## cubic CdSe in F-43m, cubic, -0.8% uniaxial strain along [001]
rSCAN results
hole mass (harmonic mean over directions): 0.220 m_e
energy relative to the unstrained cell: 0.147 meV/atom
uniaxial stress, positive in tension: -0.195 GPa
expt.: unstrained CdSe (P63mc): hole mass 0.6 m_e (density-of-states)

## alpha-Zr, -1% biaxial strain in the (0001) plane
r2SCAN meta-GGA results
resistivity times mean free path, ρλ (in the basal plane): 17.16 10⁻¹⁶ Ω m²
resistivity times mean free path, ρλ (along c): 11.36 10⁻¹⁶ Ω m²
energy relative to the unstrained cell: 2.221 meV/atom
mean in-plane stress, positive in tension: -1.683 GPa